- InGaZnO4 in the amorphous phase, In atom (neighbours O at 2.05, 2.07, 2.21 and 2.25 Å; H at 1.84 Å; nearest metal In at 3.08 Å; 1.84 Å from the defect) at an O vacancy holding one H (charge +1; as H on metal; the missing O was bonded to 2 In and 1 Zn; nearest metals In at 2.0 Å, In at 2.2 Å, Zn at 2.6 Å, Ga at 3.4 Å and Ga at 3.6 Å): LAK on r2SCAN geometries (remark: such values missed their lab check, which had only other elements; a learned potential made the glass; includes a lasting rearrangement of the glass) ¹¹⁵In nuclear quadrupole coupling constant (C_Q) -228 MHz, EFG asymmetry parameter η 0.73